Simulation summary

Y8Ge3Te4S (space group R-3m, No. 166) was studied in r2SCAN+rVV10, where its unscreened plasma energy of the conduction electrons equals 3.27 eV, its minimum unscreened plasma energy over polarizations equals 2.93 eV, its energy of the lowest plasmon mode equals 0.93 eV, its energy width of the transparent range above the plasmon equals 0.00 eV, its solar absorptance at zero transmittance equals 63 % and its VLT (10 nm film) equals 43 %.
Within DFT-r2SCAN, Y2In3Ge (space group Pmm2) is found to have a ΔE_f of -0.48 eV per atom.
Within DFT-r2SCAN, SnNiCu2 (space group Pmmn, No. 59) is found to have an average Bader volume of Cu of 12.2 Å³, an average Bader volume of Ni of 12.6 Å³ and an average Bader volume of Sn of 16.7 Å³.
Sn2Co2Sc2C (space group C2/m, No. 12) was studied in DFT-r2SCAN, where its total magnetic moment per atom equals 0.00 μ_B/atom.
SrMgZnGa2 (space group I-4m2) was studied in DFT-r2SCAN, where its unscreened plasma energy of the conduction electrons equals 5.48 eV, its minimum unscreened plasma energy over polarizations equals 4.97 eV, its energy of the lowest plasmon mode equals 12.16 eV, its solar absorptance at zero transmittance equals 42 %, its VLT (10 nm film) equals 20 % and its width of the hyperbolic region equals 0.00 eV.
strontium zirconium oxide (space group P4mm, No. 99) was studied in DFT-r2SCAN, where its electron band mass equals 0.63 m_e.
Al2GaZnSr (space group I4mm, No. 107) was studied in DFT-r2SCAN, where its density of states at the Fermi energy equals 0.23 per eV per atom.
OsAg3Li2O6 (space group C2/m, No. 12) was studied in DFT-r2SCAN, where its cell volume per atom equals 12.0 Å³ per atom.
Within DFT-r2SCAN, GaZn3Ag12 (space group P4/mmm, No. 123) is found to have a product of resistivity and electron mean free path along the least favourable axis of 11.2 ×10⁻¹⁶ Ω m².
CoNi4Pt7 (space group P-1) was studied in DFT-r2SCAN, where its absolute local spin moment on Co including SOC equals 2.16 Bohr magnetons, its absolute local spin moment on Ni including SOC equals 0.94 Bohr magnetons and its total spin magnetic moment with spin-orbit coupling equals 7.79 μB per formula unit.
CdAuEu (space group Pnma, No. 62) was studied in DFT-r2SCAN, where its average Bader volume of Eu equals 21.1 Å³, its average Bader volume of Au equals 29.9 Å³ and its average Bader volume of Cd equals 23.4 Å³.
Within r2SCAN+U, NiFeV4O12 (space group C2) is found to have a N_v at 300 K of 6.5e+20 per cm³, an energy separation to the next valence band of the same spin of 1.78 eV and a splitting between the highest spin-up and highest spin-down valence states of 1.38 eV.
CsBeVO4 (space group Pnma) was studied in DFT-r2SCAN, where its conduction-band density-of-states effective mass equals 2.9 m_e, its 300 K effective density of conduction-band states N_C equals 1.2e+20 per cm³, its energy of the next conduction band above the lowest one equals 0.02 eV, its effective mass of holes equals 1.9 m_e, its valence-band density-of-states effective mass equals 4.7 m_e and its N_v at 300 K equals 2.6e+20 per cm³.
In4Zn3MgSr2 (space group P-4m2, No. 115) was studied in DFT-r2SCAN, where its Re ε_r at 633 nm wavelength equals -3.9 and its dielectric loss factor ε″ at 633 nm wavelength equals 23.
La6RuRh2Pd (space group R3) was studied in DFT-r2SCAN, where its number of 5d electrons per lanthanum atom in filled states equals 2.0, its centre of gravity of the occupied La 5d states with respect to the Fermi energy equals -1.91 eV, its number of 4f electrons per lanthanum atom in filled states equals 0.2, its centre of gravity of the occupied La 4f states with respect to the Fermi energy equals -1.99 eV, its number of 4d electrons per ruthenium atom in filled states equals 7.4 and its centre of gravity of the occupied Ru 4d states with respect to the Fermi energy equals -2.00 eV.
VBa2Cl6 (space group P2_1/c, No. 14) was studied in r2SCAN+U+rVV10 shifted to the HSE06 gap, where its n(589 nm) at 25° from the a axis equals 1.79, its refractive index at 589 nm for light polarized along b equals 1.82 and its refractive index (589 nm, 58° from c) equals 1.82.
Ga3PdSr2 (space group Pmm2, No. 25) was studied in DFT-r2SCAN, where its density of states at the Fermi energy equals 0.57 per eV per atom.
Mo2PbTl2O8 (space group R-3m, No. 166) was studied in r2SCAN shifted to the HSE06 gap with spin–orbit coupling, where its n_o(589 nm) equals 2.26 and its RI at 589 nm (along c) equals 2.23.
Within r2SCAN+rVV10, Tl6TeS2 (space group P31m, No. 157) is found to have a ΔE_f of -0.39 eV per atom.
Within DFT-r2SCAN, Ga2Cu4Ti3 (space group C2/m, No. 12) is found to have a Ti-3d N(E_F) per eV per Ti atom of 0.85, a Cu-3d N(E_F) per eV per Cu atom of 0.13, a Ga-4s N(E_F) per eV per Ga atom of 0.027 and a Ga-4p N(E_F) per eV per Ga atom of 0.36.
Within DFT-r2SCAN, CaB12 (space group Fm-3m) is found to have a shear elastic modulus of 197 GPa, a Young's modulus (Y) of 449 GPa, a Poisson's coefficient ν of 0.14, a density ρ of 2.67 g/cm3, a bulk modulus (K) of 206 GPa and a universal anisotropy of 0.24.
KCuMn2Br8 (space group P-3) was studied in r2SCAN+U+rVV10, where its density of states at the Fermi energy equals 0.15 per eV per atom.
Within r2SCAN+rVV10 shifted to the HSE06 gap, GaSeBr7 (space group Pc, No. 7) is found to have a refractive index (589 nm, 23° from c) of 2.23, a refractive index at 589 nm for light polarized along b of 2.36 and a n(589 nm) at 12° from the a axis of 2.37.
Within DFT-r2SCAN, Ca3Mg2In2 (space group Immm) is found to have a density of states at the Fermi energy of 0.41 per eV per atom.